LDA gives B19 WIr (space group Pmma) (+3.38% shear strain between [001] and [010]) a density of states within about 0.2 eV of the Fermi level of 0.626 states/eV per atom and a mean Fermi velocity of 5.699 10⁵ m/s. r2SCAN predicts that LiScTa (space group P6_3/mmc, hexagonal) has a density of states within about 0.2 eV of the Fermi level of 1.237 states/eV per atom. SCAN predicts that W3GeSi5 (space group Fmm2, orthorhombic) (under 10 GPa pressure) (remark: doubtful) has a density of states within about 0.2 eV of the Fermi level of 0.066 states/eV per atom. rSCAN predicts that 4H-Ag (space group P63/mmc) has a density of states within about 0.2 eV of the Fermi level of 0.264 states/eV per atom and a mean Fermi velocity of 14.35 10⁵ m/s. LDA gives SrAg2Hg (space group Cmcm) (+3.6% uniaxial strain along [001]) a density of states within about 0.2 eV of the Fermi level of 0.408 states/eV per atom. WC predicts that CaF2-type cobalt disilicide has a density of states within about 0.2 eV of the Fermi level of 0.341 states/eV per atom and a mean Fermi velocity of 7.563 10⁵ m/s. r2SCAN gives WC-type tantalum carbide (space group P-6m2, hexagonal) a density of states within about 0.2 eV of the Fermi level of 0.775 states/eV per atom and a mean Fermi velocity of 3.857 10⁵ m/s. LAK predicts that BaLaFe2O6 (space group Fm-3m) (spins alternating (111) planes) has a density of states within about 0.2 eV of the Fermi level of 0.322 states/eV per atom and a largest spin moment on one atom of 3.686 μB.